First-principles data

* GdCdZn (P63/mmc): r²SCAN max. atomic moment 7.29 μB, saturation magnetisation μ_0M_s 1.33 T, magnitude of the spin polarisation P at the Fermi energy 15 %, energy gain of the FM state over the most stable alternative spin configuration 31.9 meV per magnetic atom
* changchengite (BiIrS): vdW-DF3-opt2 magnetic moment 0.0 μB per atom
* thallium iodide (Cmcm, no. 63): PBE magnetic moment 0.0 μB per atom
* LiRhB (Fddd): r²SCAN density 5.61 g/cc, cohesive energy E_c 4.84 eV atom⁻¹, density of states at the Fermi energy 0.08 per eV per atom
* ordered Cs₀.₂₅Na₀.₅Li₀.₂₅N₃ (C2, no. 5): r²SCAN magnetic moment 0.0 μB per atom
* NiHfF₆ (R-3, no. 148): r²SCAN+U magnetic moment 0.0 μB per atom
* MgBe4TeSe4 (P21), compare: mixture: LDA against the same mixture E(compound) − E(competing-phase mixture) in DFT-LDA 44 meV per atom
* Ca3PN (Pnma): diffusion Monte Carlo on cohesion (with LDA's fixed nodes) DMC cohesive energy 3.77 eV atom⁻¹